{"compound": "In2Mo3O12", "space_group": "Pbcn", "method": "r2SCANh", "volume [Å³/atom]": 18.4}